Simulation summary

AlSbTeZn (R3m, #160) / r2SCAN+rVV10, harmonic / one-dimensional root-mean-square displacement of antimony at 298 K from dispersion-corrected r2SCAN 0.1007 Å
ordered InSb0.25As0.75 (P-43m, #215) / r2SCAN+rVV10, harmonic / one-dimensional root-mean-square displacement of antimony at 298 K from dispersion-corrected r2SCAN 0.1064 Å
AsPdSb (P2_13, #198) / r2SCAN+rVV10, harmonic / one-dimensional root-mean-square displacement of antimony at 298 K from dispersion-corrected r2SCAN 0.0755 Å